Simulation summary

Nb2Pd3S8 in Pbam by r2SCAN => me*[001] 0.31 mₑ, electron effective mass along the a axis 13 mₑ, electron effective mass along the b axis 19 mₑ
Sn8MnY4 in Pmm2, orthorhombic by r2SCAN => occupation n_5p per Sn atom 2.8, DOS-weighted average of E − EF over occupied Sn 5p states -2.76 eV
Ag3MgCa2 in P63/mmc, hexagonal by r2SCAN => principal component of the electric field gradient at the calcium site 0.54 ×10²¹ V/m², quadrupole asymmetry parameter for calcium 0.00, absolute value of the nuclear quadrupole coupling constant of calcium 0.534 MHz, highest Ca NQR frequency 0.115 MHz, principal component of the electric field gradient at the magnesium site -0.39 ×10²¹ V/m², quadrupole asymmetry parameter for magnesium 0.00
RuAgO3 in Pmmm, orthorhombic by r2SCAN => width of the photon-energy range with hyperbolic dispersion 0.66 eV, ⟨ε2^inter⟩ (800–2500 nm) 16
Zn2Au3Ca2 in C2/m, monoclinic by r2SCAN => absorption cross section per unit volume of a small sphere in water from 400 to 700 nm 25 μm²/μm³, absorption cross section per unit volume of a small sphere in water from 700 to 1350 nm 4.6 μm²/μm³
Fe15Si in Pm-3m, cubic by r2SCAN => nearest-neighbour spacing d(Fe–Fe) 2.47 Å, closest Fe–Si contact distance 2.47 Å
SnBa2GeN in P21/m, monoclinic by r2SCAN+rVV10 => calculated E_gap with SO coupling 0.00 eV
HfYK2S4 in P2/m, monoclinic by r2SCAN => average Bader volume of K 20.3 Å³, average Bader volume of Y 14.5 Å³, average Bader volume of Hf 13.6 Å³, average Bader volume of S 30.5 Å³
MnHoSi in Pnma, orthorhombic by r2SCAN => bulk modulus B0 87 GPa
AlSr3P3 in Cmce, orthorhombic by r2SCAN+rVV10 => shear elastic modulus 29.1 GPa, Young's modulus of elasticity 73.8 GPa, Poisson's ratio (μ) 0.27, density 3.43 g/cm³, K 53.3 GPa, A^U 0.15
CrScF6 in Fm-3m, cubic by r2SCAN+U => electron effective mass m* 1.60 mₑ
Rh3Sc2Y3 in Cmcm, orthorhombic by r2SCAN => real part ε1 of the complex permittivity for 633 nm light -0.18, dielectric loss factor ε″ at 633 nm wavelength 16
VTe3 in Cmcm, orthorhombic by r2SCAN+rVV10 => relative change in magnetic moment per unit volumetric strain, (dM/M)/(dV/V) 3.15, K 31.0 GPa
AmCs2S3 in C2/m, monoclinic by HSE06 => calculated E_gap 0.56 eV
AgPS2 in R-3, rhombohedral by r2SCAN shifted to the HSE06 gap => refractive index for 589 nm light polarised normal to the c axis 2.96, nc(589 nm) 2.53
ScLa4Te7 in Cm, monoclinic by r2SCAN+rVV10 => DOS-weighted average of E − EF over occupied Te 5s states -11.65 eV, occupation n_5p per Te atom 4.5, DOS-weighted average of E − EF over occupied Te 5p states -3.29 eV
MnFe2CuN in P4/mmm by r2SCAN => DOS(EF) 0.38 per eV per atom
Mg2SeO3F2 in Pnma, orthorhombic by r2SCAN shifted to the HSE06 gap => refractive index n along [100] at λ = 589 nm 1.71, refractive index nb at 589 nm 1.72, nc(589 nm) 1.62
Al5PdNiCa in Imm2, orthorhombic by r2SCAN => width of the photon-energy range with hyperbolic dispersion 0.00 eV, ⟨ε2^inter⟩ (800–2500 nm) 36
Ni4Cu3LaO12 in Im-3, cubic by r2SCAN+U => imaginary dielectric function ε2 (interband only) at 3 eV 5.7, imaginary dielectric function ε2 (interband only) at 5 eV 3.6
Pt2AuIn2 in Immm by r2SCAN => average Bader volume of Pt 21.1 Å³, average Bader volume of Au 20.0 Å³, average Bader volume of In 15.8 Å³
U3ThS4 in Cmmm, orthorhombic by r2SCAN => formation enthalpy -1.83 eV atom⁻¹
CaLa3S4 in Pm-3m by r2SCAN+rVV10 => ωp 4.97 eV, rms Fermi velocity ⟨v_F²⟩^(1/2) 7.48 ×10⁵ m/s, ρλ 15.3 ×10⁻¹⁶ Ω m²
Co7Fe in Fmmm, orthorhombic by r2SCAN => absorption cross section per unit volume of a small sphere in water from 400 to 700 nm 15 μm²/μm³, absorption cross section per unit volume of a small sphere in water from 700 to 1350 nm 4.3 μm²/μm³
Au2TiIn in Fm-3m by r2SCAN => average Bader volume of Au 22.6 Å³, average Bader volume of Ti 10.9 Å³, average Bader volume of In 16.3 Å³
La2MgPt3Ga4 in P-4m2 by r2SCAN => ρλ along the worst axis 40.7 ×10⁻¹⁶ Ω m²
In2VTi3 in Cmmm, orthorhombic by r2SCAN => volume per atom 18.2 Å³/atom
TiFePd14 in P4/mmm by r2SCAN => volume per atom 14.8 Å³/atom
CrSb3P6O24 in R3, rhombohedral by r2SCAN+U => valence band edge splitting ΔEv between spin channels 1.04 eV, CBM offset between the two spin channels 0.00 eV
ScY7 in Fm-3m, cubic by r2SCAN => net spin moment 0.00 Bohr magnetons per atom
RuMn8 in I4/mmm, tetragonal by r2SCAN => ρλ along the worst axis 40.5 ×10⁻¹⁶ Ω m², degree of transport spin polarisation 42 %
N4H18Te2O10F6S2 in P1, triclinic by r2SCAN+rVV10 => volume per atom 9.7 Å³/atom